With r2SCAN meta-GGA, we obtain for Sc$_5$C$_3$As (No. 63) a formation energy of -0.85 eV per atom.
With r2SCAN meta-GGA, we obtain for Mo$_2$Ta$_5$C$_5$ (No. 139) a volume of 12.0 Å³ per atom.
Calculations on Zr$_2$Cu$_2$O$_5$ (No. 2) with r2SCAN meta-GGA yield a density of 6.18 g/cm³, an energy above competing phases of 73 meV/atom and a cohesive energy of 6.30 eV/atom.
Calculations on MnF3 (C2/c) with HSE06 hybrid DFT yield a largest atomic moment of 3.27 μB, a magnetisation of 0.85 T and a lead of parallel spins over the best other order of 0.0 meV per magnetic atom. In experiments on MnF3 (C2/c), the ordered moment is 4 μB (monoclinic, for Mn, 4.2 K).
With HSE06 fit to orders, we obtain for AgCoSe$_2$O$_6$ (No. 14) (transition: Curie) a mean-field Curie temperature by the fit to orders in HSE06 of 141 K, a Curie-Weiss temperature by the fit to orders in HSE06 of -87 K, a magnon bandwidth by the fit to orders in HSE06 of 81 meV and a spin-wave stiffness by the fit to orders in HSE06 of 148 meV Å².
With r2SCAN meta-GGA, we obtain for Th$_3$LiSbO$_5$ (No. 129) a volume of 16.8 Å³ per atom.
With r2SCAN meta-GGA, we obtain for Sc2O3 (R-3c) (no spin) a density of 3.92 g/cm³ and a cohesive energy of 7.14 eV/atom. In experiments on Sc2O3 (Ia-3), the density is 3.9 g/cm³ and the cohesive energy is 7.07 eV per atom (heats of formation).
With r2SCAN meta-GGA, we obtain for FeYC(100) surface (No. 131) a work function of 2.88 eV.
With r²SCAN+rVV10, we obtain for RuRh$_2$Te$_6$ (No. 61) a volume of 22.4 Å³ per atom.
Calculations on Cu$_2$Y (No. 74) with MS2 yield a bulk modulus of 90 GPa.
With r²SCAN+rVV10, we obtain for the (130) surface of SrHfSe3 (Cmcm) an ionization energy of 4.95 eV.
With r²SCAN+U, we obtain for VNi$_3$O$_5$ (No. 166) a largest atomic moment of 1.67 μB, a magnetisation of 0.00 T and a lead of parallel spins over the best other order of -70 meV per magnetic atom.
With r2SCAN meta-GGA, we obtain for Pt$_4$Ta$_3$C (No. 6) a density of 18.56 g/cm³, an energy above competing phases of 73 meV/atom, a cohesive energy of 7.49 eV/atom and a states at Fermi level of 0.36 per eV per atom.
With r²SCAN+rVV10, we obtain for ZrAu$_2$OSe$_4$ (No. 6) a volume of 24.8 Å³ per atom.
With r²SCAN+rVV10, we obtain for Sc3InSe4 (C2/m) a formation energy of -1.59 eV per atom.
Calculations on Mn$_3$SiO$_8$ (No. 15) with r²SCAN+U yield a density of 5.07 g/cm³ and an energy above competing phases of 67 meV/atom.